Computed values

1. zinc-blende MgSe: r2SCAN+D3(BJ) (remark: without LO-TO splitting) highest optical phonon frequency at Γ 279 cm⁻¹
2. TlNa2CuO2 (thallium sodium copper oxide) in #107: PBEsol (remark: doubtful: the cell is unstable against strain in DFT) stiffness matrix element C11 78.41 GPa, stiffness matrix element C12 31.31 GPa, stiffness matrix element C13 43.20 GPa, stiffness matrix element C33 76.95 GPa, stiffness matrix element C44 -5.20 GPa